Simulation summary

Boron trapped by the molybdenum vacancy in orthorhombic dimolybdenum carbide (Mo2C) (space group Pbcn, No. 60) (1 C and 4 Mo around the boron atom) was studied in DFT (r2SCAN) (remark: not checked against measurements), where its interstitial B–vacancy binding energy without zero-point correction (positive = attractive) equals 0.85 eV and its interstitial B–vacancy binding energy including zero-point energy (positive = attractive) equals 0.87 eV.